DFT results

compound, symmetry, system, theory, ionization energy [eV]
ordered Mg₀.₂Cd₀.₈Te, I4̄m2, "(001) surface plane, top layer half a plane of Cd, then Te, Cd, Te, Cd, Te and Mg, from the bulk band edges", r2SCAN+rVV10, 5.41
Ca₂N₃Nb, C2/c, "(110) surface plane, top layer Ca, then N and Ca, from the bulk band edges", r2SCAN, 2.23